{"compound": "hexagonal Zr₅CoSb₃", "space_group": "P6₃/mcm, no. 193", "method": "r2SCAN+rVV10", "volume per atom [Å3/atom]": 20.5}